Calculated properties

Crystal  Symmetry  System  Method  Remark  Surface energy [J/m2]
KSbSe₂(110) surface  Cc  -  r²SCAN+rVV10  -  0.2
Ti₂SiC MAX phase(10-11) surface  -  -  DFT-r2SCAN  -  2.3
Na₃BiSe₃(100) surface  P2₁3  -  r²SCAN+rVV10  -  0.4
ruthenium monosulfide (RuS)  P6₃/mmc  (11-21) slab  DFT-r2SCAN  -  0.5
Ac₂ThSc₃Bi₄Sb₂(10-1) surface  C2/m  -  DFT-r2SCAN  -  0.5
La6Mg23Si  Fm-3m  (100) surface, another cut  DFT-r2SCAN  -  0.9
ZrSnO3  R3m  (10-11) surface  DFT-r2SCAN  may be polar  0.9
SrPd₂Al₂(103) surface  P4/nmm  -  DFT-r2SCAN  -  1.0
ScTiAu₄(110) surface  P4/mmm  -  DFT-r2SCAN  -  1.2
double perovskite Cs₂AgInF₆(111) surface  -  -  DFT-r2SCAN  -  0.4
Mg₆GaGe₂(30-32) surface  P-62m  -  DFT-r2SCAN  -  0.8
Sn4Sb  C2/m  (111) surface  DFT-r2SCAN  -  0.4
Ba₃Gd₄O₉(02-27) surface  R32  -  DFT-r2SCAN  -  0.8
Cs6CdIn6Sn6  R-3  (02-21) surface  DFT-r2SCAN  -  0.2
PZO (PbZrO₃)  Pbam  (110) slab  DFT-r2SCAN  -  1.0
Nd₂AlTiO₅N(001) surface  P2₁/m  -  r²SCAN+rVV10  -  1.8